Calculations on an added Si atom in cubic CoSi2 (Fm-3m) (on a Co site, having kicked out the Co atom) with RPBE + dilute-defect thermodynamics (remark: not checked against measurements) yield a low-temperature effective formation energy at exact stoichiometry of 1.24 eV.

With r2SCAN + dilute-defect thermodynamics, we obtain for an added Mo atom in Mo3Si (Pm-3n) (having taken the site of one Si, which it pushed off) (remark: not checked against measurements) a low-temperature effective formation energy at exact stoichiometry of 8.02 eV.

Calculations on an added Al atom in Ni5Al3 (Cmmm) (having taken the site of one Ni, which it pushed off, with the a axis shorter than b) with r2SCAN + dilute-defect thermodynamics (remark: not checked against measurements; may not be converged with the cell's size; may depend on the cell's size) yield a low-temperature effective formation energy at exact stoichiometry of 4.17 eV.